At the r2SCAN+D3(BJ)-ATM level, P substituting for As (3-fold site) in SrAs₃ [C2/m] (1 in 48) shows a density of states within about 0.4 eV of the Fermi level of 0.087 states/eV per atom. According to GGA-PBEsol, Ga substituting for B in Nb₂RuB₂ [P4/mnc] (1 in 16) has a density of states within about 0.4 eV of the Fermi level of 0.562 states/eV per atom. According to MS-B86bl, Ta₄Ir₄Al₇Pb [C2/m] (far pair) has a density of states within about 0.4 eV of the Fermi level of 0.354 states/eV per atom. At the optPBE-vdW level, TaRuSi [Pnma] shows a density of states within about 0.4 eV of the Fermi level of 0.608 states/eV per atom. At the rev-vdW-DF2 level, VMoPt12Pd2 [I4/mmm] shows a density of states within about 0.4 eV of the Fermi level of 1.070 states/eV per atom. At the r²SCAN level, SnSi₃ [P3m1] shows a density of states within about 0.4 eV of the Fermi level of 0.078 states/eV per atom. At the r2SCAN+D3(BJ)-ATM level, TiHf2TaSe8 [P2/m] shows a density of states within about 0.4 eV of the Fermi level of 0.339 states/eV per atom. According to BEEF-vdW, Au substituting for Pt in Zr4PtGa3 [Pmm2] (1 in 4) has a density of states within about 0.4 eV of the Fermi level of 0.785 states/eV per atom. At the HSE06 level, the neutral Ga vacancy in Ba₂PtGa [R3m] (28-atom cell) shows a density of states within about 0.4 eV of the Fermi level of 0.744 states/eV per atom. At the optB88-vdW level, Cd substituting for Al in C15 ScAl₂ [Fd3̄m] (1 in 16) shows a density of states within about 0.4 eV of the Fermi level of 0.598 states/eV per atom. At the mBEEF level, Sc at a substitutional site (12-fold site) in δ-Cr (1 in 32) shows a density of states within about 0.4 eV of the Fermi level of 0.823 states/eV per atom. According to HSE06, neutral antisite Sr on the Ca sublattice (site 2 of 2) in SrCa₂YSe₄ [P2/m] (32-atom cell) has a density of states within about 0.4 eV of the Fermi level of 0.242 states/eV per atom. At the rVV10 level, V substituting for Ti in Ti2PS2 [R-3m] (1 in 14) shows a density of states within about 0.4 eV of the Fermi level of 0.508 states/eV per atom, a spin polarisation near the Fermi level of 2.01 %, a net spin moment of the cell of 0.837 μB and a largest spin moment on one atom of 0.955 μB. According to r²SCAN, a neutral N vacancy (next to 6 W) in W3Cr2N5 [P-6m2] (40-atom cell) has a density of states within about 0.4 eV of the Fermi level of 0.642 states/eV per atom. According to r²SCAN, Ti substituting for Mo (14-fold site) in Mo₅Al₃ [C2/c] (1 in 20) has a density of states within about 0.4 eV of the Fermi level of 0.542 states/eV per atom. According to r2SCAN+D3(BJ)-ATM, Ge substituting for Cu in Pt₂CuAl [P4/mmm] (1 in 8) has a density of states within about 0.4 eV of the Fermi level of 0.221 states/eV per atom. According to HSEsol, Nb₂Zn₃Ga [R3̄m] has a density of states within about 0.4 eV of the Fermi level of 0.327 states/eV per atom. At the BEEF-vdW level, Ni₅Ga₂Si [I4/mmm] (remark: doubtful: the average over energy may be far from the value at the Fermi level itself, and can even change the other way) shows a density of states within about 0.4 eV of the Fermi level of 0.586 states/eV per atom. At the HSE06 level, Sn substituting for Al (site 1 of 3) in GaAl3N2As2 [Pm] (1 in 12) shows a density of states within about 0.4 eV of the Fermi level of 0.079 states/eV per atom. According to r²SCAN, Ge₄Sn [C2/m] has a density of states within about 0.4 eV of the Fermi level of 0.035 states/eV per atom. At the r²SCAN level, La₂Ni₄AgGe₃ [C222] shows a density of states within about 0.4 eV of the Fermi level of 0.683 states/eV per atom. At the r2SCAN+SOC level, Cd substituting for Cu (next to 4 Cu, 2 Fe and 8 Hf) in Hf₄FeCu₃ [Pmmm] (1 in 12) (remark: doubtful: the cells may differ in a second way, such as a distortion that only some of them made, so their differences needn't come from the stated change) shows a density of states within about 0.4 eV of the Fermi level of 0.713 states/eV per atom. According to r²SCAN, Y₂Ni₄AlSi₃ [C222] has a density of states within about 0.4 eV of the Fermi level of 0.562 states/eV per atom. At the HISS level, In₂Al₂N₃P [Pm] shows a density of states within about 0.4 eV of the Fermi level of 0.009 states/eV per atom. At the r2SCAN+rVV10 level, Ir₃Co [Pmmm] shows a density of states within about 0.4 eV of the Fermi level of 0.963 states/eV per atom, a spin polarisation near the Fermi level of -10.37 % and a largest spin moment on one atom of 1.860 μB. At the vdW-DF3-opt2 level, RbCu4Se3 [P4/mmm] shows a density of states within about 0.4 eV of the Fermi level of 0.493 states/eV per atom. According to optB88-vdW, Zn substituting for Pt in La₄Pt [I4/m] (1 in 5) has a density of states within about 0.4 eV of the Fermi level of 1.396 states/eV per atom. At the GGA-PBEsol level, Hg substituting for In in SrMg2PtIn [I4mm] (1 in 5) shows a density of states within about 0.4 eV of the Fermi level of 0.513 states/eV per atom. According to HSE06, Sn substituting for Al in Hf₂PdAl₃ [P6₃/mmc] (1 in 18) has a density of states within about 0.4 eV of the Fermi level of 0.587 states/eV per atom. At the optB86b-vdW level, Cl substituting for C in Ti2GaC MAX phase [P63/mmc] (1 in 8) shows a density of states within about 0.4 eV of the Fermi level of 0.449 states/eV per atom. According to GGA-PBEsol, Be substituting for Cu (site 2 of 3) in Cu₂C₃S₃ [P1̄] (1 in 8) has a density of states within about 0.4 eV of the Fermi level of 0.221 states/eV per atom. According to HSE06, neutral antisite Al on the Sc sublattice in Sc₃Co₂Al₄ [P6̄] (27-atom cell) has a density of states within about 0.4 eV of the Fermi level of 0.331 states/eV per atom, a spin polarisation near the Fermi level of -3.06 %, a net spin moment of the cell of 2.385 μB and a largest spin moment on one atom of 1.327 μB.